Calculated properties

the step N2O* → NO* + N* on hfac-precovered Ru(0001) (1.3 hfac/nm²) (1.59 nm² cell, hfac: hexafluoroacetylacetonate) was studied in rev-vdW-DF2 (remark: this method missed its lab check on clean surfaces' barriers; the clean surface's cell may differ in width), where its energy of the transition state less that on the clean surface, both relative to the gas equals 0.05 eV.
Within rev-vdW-DF2, the reaction Ni(tmeda)Cl2* → Ni(tmeda)Cl* + Cl* on Ni/Si-terminated NiSi(111) precovered with 5.2 Cl per nm² (1.54 nm² cell, tmeda: tetramethylethylenediamine) (remark: this method missed its lab check on clean surfaces' barriers; the layer rearranges into a higher form than its reference, and a lower one may exist; the search may have missed a lower arrangement of the layer; it binds differently on the clean surface) is found to have an energy of the transition state less that on the clean surface, both relative to the gas of 0.95 eV.
Within RPBE//rev-vdW-DF2, the reaction Ni(iPr-dad)2* → Ni(CH3CH(CH3)NCHCHNC(CH3)CH3)(iPr-dad)* + H* on Al/Ni-terminated NiAl(110) precovered with 21.9 Ni per nm² (1.64 nm² cell, iPr-dad: 1,4-diisopropyl-1,4-diazabutadiene) (remark: it binds differently on the clean surface) is found to have an energy of the transition state less that on the clean surface, both relative to the gas of 0.26 eV.
Ir(hfac)(CO)2* → Ir(CF3C(O)CC(CF3)O)(CO)2* + H* on Ir(211) with 7.7 O atoms nm⁻² preadsorbed (1.82 nm² cell, hfac: hexafluoroacetylacetonate) was studied in rev-vdW-DF2 (remark: this method missed its lab check on clean surfaces' barriers; the barrier may be far too high, as the path may not begin at the reactant's lowest pose; it binds differently on the clean surface), where its energy of the transition state less that on the clean surface, both relative to the gas equals 3.97 eV.